HSE06 run on Zn3SnHg2S6 [P1], -3.6% uniaxial strain along [100], other dimensions held finished: calculated minimum vertical band gap = 1.946 eV, strain energy per atom = 8.772 meV per atom, σ_uniaxial (tensile > 0) = -3.355 GPa
HSE12s run on W2AlInO8 [Cm, no. 8] finished: calculated minimum vertical band gap = 2.224 eV
HSE06 run on Na2CeN2 [P-3m1, no. 164] finished: calculated minimum vertical band gap = 2.891 eV
HSE06 run on BaSb3 [P2_1/c, no. 14] finished: calculated minimum vertical band gap = 1.128 eV
GW (G₀W₀@r²SCAN) run on Ge4SeTe3 [Pmc21], +1.5% biaxial strain in the (001) plane finished: calculated minimum vertical band gap = 0.742 eV
AM05 run on ZnInPTe [R3m, no. 160] finished: calculated minimum vertical band gap = 0.585 eV
HSE06 run on SnGeSeTe [R3m, no. 160], under biaxial strain of -1% in the (10-10) plane finished: calculated minimum vertical band gap = 0.580 eV, strain energy per atom = 1.331 meV per atom, mean biaxial stress (tension positive) = -0.660 GPa
DD-r²SCANH run on C2H4N2Se2 [P21/c], at 0.5 GPa finished: calculated minimum vertical band gap = 3.572 eV
HSE06 run on Sc2CuGaO5 [P3m1, no. 156] finished: calculated minimum vertical band gap = 0.363 eV
HSE06 run on Ba3Mg2Cu2As4 [P-3m1, no. 164], -1% [11-20] uniaxial strain finished: calculated minimum vertical band gap = 1.207 eV, strain energy per atom = 0.839 meV per atom, σ_uniaxial (tensile > 0) = -0.944 GPa
GW (G₀W₀@HSE06) run on HfTiS3Se [Cm, no. 8], +1.8% [001]/[010] shear strain finished: calculated minimum vertical band gap = 1.193 eV
HSE06 run on Mg8Si3GeO16 [Pm, no. 6] finished: calculated minimum vertical band gap = 6.275 eV, median energy of optical excitations = 14.35 eV
HSE06+D3(BJ) run on C8H8BrNO2 [P2_1, no. 4], 1 GPa finished: calculated minimum vertical band gap = 3.567 eV
HSE06 run on Ir4Sb4TeS3 [R3], on the lattice of Ir4Bi4TeS3 finished: calculated minimum vertical band gap = 1.958 eV, median energy of optical excitations = 4.421 eV
B3LYP run on AgSbSe [Pnma, no. 62], [001] axis strained by +1.6%, remaining dimensions unchanged (remark: doubtful: the run may have ended in a false, metastable or unconverged electronic or spin state) finished: calculated minimum vertical band gap = 0.268 eV
HSE06+D3 run on TlGaSSe [P3m1, no. 156], +0.75% [1-100] uniaxial strain finished: calculated minimum vertical band gap = 0.891 eV, strain energy per atom = 0.286 meV per atom, σ_uniaxial (tensile > 0) = 0.503 GPa
HSE06 run on SnGe2SiSe8 [P-4, no. 81], under biaxial strain of +0.5% in the (100) plane finished: calculated minimum vertical band gap = 2.725 eV, strain energy per atom = 0.160 meV per atom, mean biaxial stress (tension positive) = 0.223 GPa
N12-SX run on WMo2Se4Te2 [P3m1, no. 156] finished: calculated minimum vertical band gap = 1.107 eV
HSE06 run on MgCu2SiSSe3 [Cm, no. 8], under biaxial strain of +1.6% in the (001) plane finished: calculated minimum vertical band gap = 2.151 eV, mh* (harmonic average over directions) = 0.505 m0, strain energy per atom = 2.682 meV per atom, mean biaxial stress (tension positive) = 1.237 GPa
HSE06 run on rhombohedral BiAlO3 [R3c], +1% biaxial strain in the (11-20) plane, other dimensions held finished: calculated minimum vertical band gap = 4.249 eV
r²SCAN+D3(BJ) run on AsSeCl [P2_1/m, no. 11] finished: calculated minimum vertical band gap = 1.139 eV
AM05 run on Rb2LaSbTe3S [Pm, no. 6] finished: calculated minimum vertical band gap = 1.603 eV
WC run on CaF2 [Fm-3m], +1% uniaxial strain along [111] finished: calculated minimum vertical band gap = 7.407 eV [measured: unstrained CaF2 (fluorite, Fm-3m): smallest direct gap = 11.7 eV (single crystal, Γ15-Γ1 interband transition, above exciton peak, reflection spectra)]
HSE06 run on Y2ScGaN4 [C2/m, no. 12], with the lattice vectors of Y2ScInN4 finished: calculated minimum vertical band gap = 2.417 eV